Calculated properties

γ-titanium monohydride in P4$_2$/mmc, +3% biaxial strain in the (001) plane
functional: PBEsol
calculated bandgap: 0.00 eV

platinum disulfide in P$\bar{3}$m1, -1.5% uniaxial strain along [11-20]
functional: PBE+D3(BJ)
remark: doubtful: the gap is so narrow that the bands may be crossed or inverted
calculated bandgap: 0.05 eV
experimental value: unstrained PtS2 (P-3m1): band gap = 0.95 eV (layer-type structure)

cubic tungsten trioxide, -3% biaxial strain in the (110) plane
functional: PBEsol
calculated bandgap: 0.35 eV
experimental value: unstrained WO3 (phase not stated): band gap = 2.7 eV (indirect, approximate)

iron phosphate in Cmcm, spins alternating (001) planes
functional: HSE06
calculated bandgap: 3.25 eV

barium lanthanum tantalum oxide (Ba$_2$LaTaO$_6$) in C2/m, +1% biaxial strain in the (001) plane
functional: PW91
calculated bandgap: 3.54 eV

ZrPtS2Se2 in C2/m
functional: r²SCAN+rVV10
remark: doubtful: the gap is so narrow that the bands may be crossed or inverted
calculated bandgap: 0.11 eV

strontium barium fluoride (SrBa$_2$F$_6$) in P$\bar{3}$m1
functional: PBEsol
calculated bandgap: 6.72 eV

B2 NiAl in Pm-3m, +1% uniaxial strain along [110]
functional: PBE
calculated bandgap: 0.00 eV
experimental value: unstrained NiAl (CsCl structure, Pm-3m): band gap = 0 eV (metallic, no gap)

LaSbN$_2$Br$_2$ in Pmm2
functional: LDA
calculated bandgap: 0.00 eV

rock-salt gallium nitride in Fm$\bar{3}$m
functional: HSE06
calculated bandgap: 1.87 eV
experimental value: GaN (cubic): band gap = 3.28 eV (direct, extrapolated to 0 K)

PbSnSSe in R3m
functional: rev-vdW-DF2
calculated bandgap: 0.68 eV

NaAgCl2 in P4/mmm
functional: rSCAN
calculated bandgap: 1.86 eV